DFT results

With SCAN, we obtain for Pb2Sn2TeSe3 (#139) (remark: doubtful: it includes the strain energy of another functional's geometry) a formation energy from the elements of -0.4 eV atom⁻¹.
With HSEsol, we obtain for a freestanding sheet of Sb4SeTe5 (#10) (2 ML) a valence band maximum below the vacuum level of 5.1 eV.
With PBE0, we obtain for a neutral Pt vacancy defect (Vac(Pt)) in half-Heusler YPtBi (supercell of 24 atoms) (remark: doubtful: the k-mesh, or the interpolation on it, may be too coarse) a calculated maximum gap around the Fermi energy of 0.610 eV and a calculated gap between the highest occupied and lowest unoccupied levels of 0.610 eV.
With PET-MAD-S 1.6 (machine-learned potential), we obtain for CsNaCl2 (#166) a formation energy from the elements of -2.1 eV atom⁻¹.